DFT results

At the r2SCAN+U level, triclinic Ca1 Co1 Mn1 O5 (P-1) shows a formation energy of -1.97 eV/atom. At the DFT-PBE level, cubic Ni1 Pd1 Sc2 (Fm-3m) shows a formation energy of -0.68 eV/atom. At the DFT-r2SCAN level, tetragonal BiPO4 (bismuth phosphate) (I-42m) shows a formation energy of -2.06 eV/atom. In experiments on BiPO4 (monoclinic, P21/c), the formation enthalpy is -1173 kJ/mol, or -2.026 eV/atom. At the DFT-r2SCAN level, tetragonal Al1 Mg2 Pt3 (P4/mmm) shows a formation energy of -0.99 eV/atom. According to r2SCAN+D4, tetragonal PrOI (praseodymium oxyiodide) (P4/nmm) has a formation energy of -2.96 eV/atom. At the DFT-r2SCAN level, LiFe2NbO6 (Fdd2) shows a formation energy of -2.12 eV/atom. According to DFT-r2SCAN, tetragonal As1 Na1 Pd1 (I4/mmm) has a formation energy of -0.53 eV/atom. According to DFT-PBE, CsGeIO6 (P312) has a formation energy of -1.02 eV/atom.